{"formula": "tungsten molybdenum oxide (WMoO₆)", "sg": "R3m", "xc": "HSE06", "ΔE_f [eV per atom]": -1.98}
{"formula": "CdYAl", "sg": "P63/mmc", "xc": "r²SCAN", "ΔE_f [eV per atom]": -0.45}
{"formula": "HfPtGa", "sg": "P63/mmc", "xc": "HSE06", "ΔE_f [eV per atom]": -0.99}
{"formula": "TaNbRu intermetallic", "sg": "Fmmm", "xc": "HSE06", "remark": "doubtful: it includes the strain energy of another functional's geometry", "ΔE_f [eV per atom]": -0.18}
{"formula": "As1 K2 Sb1 Zn2", "sg": "P6̄m2", "xc": "PBEsol", "ΔE_f [eV per atom]": -0.38}
{"formula": "TiBiTe2", "sg": "P-6m2", "xc": "PBEsol", "ΔE_f [eV per atom]": -0.44}
{"formula": "Ti2Os", "sg": "P-3m1", "xc": "r²SCAN-L", "ΔE_f [eV per atom]": -0.58}
{"formula": "Y₂ZnGa intermetallic", "sg": "P4/mmm", "xc": "PBEsol", "ΔE_f [eV per atom]": -0.51}